Computed values

At the PBEsol level, a lone Ti ad-atom on Al(110) (remark: the same calculation in r2SCAN+rVV10 missed its lab check on barriers; the adatom is metastable, as it's lower once it enters or rearranges the surface) shows an Ed (hopping, second easiest direction) of 1.804 eV and an exchange diffusion barrier with a surface atom of 0.075 eV.